rMS-RPBEl gives the (100) surface of Hf2TaSi2 [P4/mbm] (6.8 Å film) an average DOS within approximately ±0.2 eV of the Fermi level of 0.843 states/eV per atom.